Computed values

At the DFT (r2SCAN) level, Ni₃Mg₂Tb₂Ca in Cm, no. 8 shows a formation energy of -0.21 eV per atom. At the r²SCAN+rVV10 level, PaCu₃S₄ in P4̄3m, no. 215 shows a ρ of 5.04 g/cm3, an E_hull (compound itself excluded from the hull) of 428 meV/atom and an atomisation energy per atom of 4.45 eV per atom. According to VASP (PBEsol with hybrid band edges), WS₂:Nb ([Nb] = 10^20.52 cm⁻³, growth temperature 1100 °C, anion share 0.9) (remark: in holes, at the solubility limit) has a log₁₀(doping limit/cm⁻³) of 20.57. According to r²SCAN+U, Rb3FeO4 in Fmm2 has a formation energy of -1.46 eV per atom. According to learned potential, on a structure that it relaxed and DFT didn't, the (101̄2) facet of NiSmSb in P6₃/mmc, no. 194 has a MLIP adsorption energy of C (MLIP-relaxed structure, no DFT relaxation) of 2.32 eV, an adsorption energy of CH₃ predicted by a machine-learned interatomic potential on its own optimized structure, with no DFT optimization of -0.07 eV and a C adsorption energy minus CH₃ adsorption energy from a machine-learned potential (geometry optimised with that potential, not DFT) of 2.38 eV. According to VASP (PBEsol with hybrid band edges), CuInSe₂ (dopant: Zn, doping density: 10^17.2/cm³, growth: 600 °C at anion share 0.4 and Cu share 0.8) has a log₁₀ of the hole density in cm⁻³ of 4.292, a thermal ionisation energy of the acceptor of 0.0546 eV and a supersaturation of the dopant of -0.710 eV. According to VASP (RPBE), the Rh₃Cu/Ru(0001) system at a strain of −1% and a temperature of 250 °C has a mean d-band energy of -1.74 eV, a lowest ΔE for place exchange with the second layer of 0.52 eV, an Ead of CO of -1.51 eV and a C–O stretching frequency of atop CO of 2027 1/cm. At the DFT (PBE) level, LiLa3 in Pm-3m shows a magnetization M of 0.00 μ_B/atom.